Computed values

Task: estimate the r2SCAN+rVV10 result for HgAl2Te3Se (P1).
Answer: distance to the next valence band 0.02 eV

Task: estimate the DFT-r2SCAN result for BaPaNbO6 (P-31c).
Answer: distance to the next valence band 0.00 eV

Q: What does r2SCAN+rVV10 give for Rb3VTe2S2 (Fmm2)?
A: The distance to the next valence band is 0.26 eV.

Q: What does r2SCAN+rVV10 give for Cs3LaBi2Se6 (C2/m)?
A: The distance to the next valence band is 0.05 eV.

Task: estimate the DFT-r2SCAN result for CaHfN2 (R-3m).
Answer: distance to the next valence band 0.00 eV

Q: What does DFT-r2SCAN give for Ce2N2S (P-3m1)?
A: The distance to the next valence band is 0.54 eV.

Task: estimate the r2SCAN+rVV10 result for pyrargyrite Ag3SbS3.
Answer: distance to the next valence band 1.21 eV

Q: What does r2SCAN+rVV10 give for K3LaY2Se6 (C2/m)?
A: The distance to the next valence band is 0.00 eV.